DFT results

- reaction Al(N(CH3)3)* → Al* + N(CH3)3* on Rh(111) precovered with 9.9 AlCl per nm², 1.01 nm² surface supercell: harmonic transition-state theory on optB88-vdW//rev-vdW-DF2 (remark: the same calculation in rev-vdW-DF2 missed its lab check on clean surfaces' barriers; the layer rearranges into a higher form than its reference, and a lower one may exist; the saddle has no imaginary mode on a rigid slab; the surface itself rearranges; may be too fast, as any rise to the separated fragments isn't counted) log10 of the backward rate constant in s⁻¹ (300 °C, per site at unit coverages) 3.4
- reaction Ti(C2H5)CpCl2* + H* → TiCpCl2* + C2H6* on Al-terminated Al3Ti(110): harmonic transition-state theory on RPBE//rev-vdW-DF2 (remark: the barrier may be far too high, as the path may not begin at the reactant's lowest pose; the path may not begin at the reactant's pose) log10 of the backward rate constant in s⁻¹ (300 °C, per site at unit coverages) -10.2
- surface reaction AlH2(Me-amd)(ads) → AlH2(ads) + Me-amd(ads) on Cu(111), Me-amd: N,N'-dimethylacetamidinate: harmonic transition-state theory on rev-vdW-DF2 (remark: this method missed its lab check on barriers; DFT didn't follow the whole path; a reactant or product has no intact minimum) log10 of the backward rate constant in s⁻¹ (300 °C, per site at unit coverages) 11.7
- the reaction cyclo[CH2CH2CH2CH2CHCH]* → cyclo[CH2CH2CH2CHCHCH]* + H* on Si-terminated C54-TiSi2(111): harmonic transition-state theory on RPBE//rev-vdW-DF2 log10 of the backward rate constant in s⁻¹ (300 °C, per site at unit coverages) 8.5, log10 of the reaction probability per collision from the gas (300 °C) -14.2
- SiO* ⟶ O* + Si* dissociation on the Si-terminated (10-12) facet of TaSi2: harmonic transition-state theory on optB88-vdW//rev-vdW-DF2 (remark: the same calculation in rev-vdW-DF2 missed its lab check on barriers; the surface itself rearranges) log10 of the backward rate constant in s⁻¹ (300 °C, per site at unit coverages) 4.8
- splitting of SiF3CH3* into co-products CH3* and SiF3* on the (111) face of iridium: harmonic transition-state theory on RPBE//rev-vdW-DF2 (remark: a much lower path may exist; DFT didn't follow the whole path) log10 of the backward rate constant in s⁻¹ (300 °C, per site at unit coverages) -6.1, log10 of the reaction probability per collision from the gas (300 °C) -20.6
- *SiIN(C(CH3)(NCH3))(CH3) dissociation to *Me-amd + *SiI on the Si termination of RhSi(011) (MnP-type cell with b < a < c), Me-amd: N,N'-dimethylacetamidinate: harmonic transition-state theory on optB88-vdW//rev-vdW-DF2 (remark: the same calculation in rev-vdW-DF2 missed its lab check on barriers; a lower minimum than the products' lies just after the saddle) log10 of the backward rate constant in s⁻¹ (300 °C, per site at unit coverages) 10.6
- reaction Ni(iPr-dad)2* → Ni(CH3CH(CH2)NCHCHNCH(CH3)CH3)(iPr-dad)* + H* on Ni-terminated δ-Ni2Si(100) (axes b < a < c), iPr-dad: 1,4-diisopropyl-1,4-diazabutadiene: harmonic transition-state theory on r2SCAN+rVV10//rev-vdW-DF2 (remark: the same calculation in rev-vdW-DF2 missed its lab check on barriers; the barrier may be too low, as DFT didn't follow the whole path) log10 of the backward rate constant in s⁻¹ (300 °C, per site at unit coverages) -2.1, log10 of the reaction probability per collision from the gas (300 °C) 0.0